Calculated properties

Formula  Symmetry  System  Functional  Result
ordered CrGaSe0.5S2.5  Cm  -  vdW-DF2  V/N 22 Å^3/atom
ordered Sn0.6Ge0.4SSe  P1  Te substitutional on S (site 2 of 5), 1 in 10  MACE-MPA-0+D3(BJ) (machine-learned potential)  substitution energy E_sub 0.7 eV
PtAg3  Pm-3m  -  AM05  near-Fermi-level density of states (DOS, window half-width ≈ 0.4 eV) 0.358 states/eV per atom
ordered Sr0.5Ca0.5ZnSn  P3m1  (11-20)-oriented surface, 7.0 Å film  GGA-PBEsol  mean NN distance 2.901 Å; slab thickness between the outermost nuclei 5.007 Å; shortest interatomic distance 2.695 Å